According to PBEsol ΔSCF on r²SCAN+rVV10 geometries, a surface Zr atom (bonded to 6 O, and to C and F of the adsorbate; 1.3 Å below the adsorbate-free surface's top heavy atom) beside intact adsorbed hexafluorobutadiene on bare (-111) surface of monoclinic ZrO<sub>2</sub> (adsorbed at a surface density of 0.75 × 10¹⁴ per cm²) (remark: its lab check passed, but had no case like this; its calibration, in a metal, may not carry over; at best metastable, as a reacted form is lower; less sure for a transition metal in a compound) has a core-level Zr 3d5/2 binding energy (from the vacuum level of the adsorbate-free surface, calibrated to one measured line) of 186.14 eV.
At the HSE06 ΔSCF on r²SCAN+rVV10 geometries level, a Zr atom (in C13H17O4Zr; bonded to O and 6 C, and to O of the surface) of the adsorbed product of the step O-Zr(MeCp)2(OMe)* + O3 → O-Zr(MeCp)(OMe)(MeCpO3)* (earlier: Zr(MeCp)2Me(OMe) binds at O-H and loses Me as CH4) on low-cristobalite SiO<sub>2</sub> (101) facet terminated by single silanols at 4.9/nm² (adsorbed at a surface density of 0.61 × 10¹⁴ per cm²) (remark: its lab check passed, but had no case like this; its calibration, in a metal, may not carry over; the product may have lower forms; less sure for a transition metal in a compound) shows a core-level Zr 3d5/2 binding energy (from the vacuum level of the adsorbate-free surface, calibrated to one measured line) of 187.12 eV.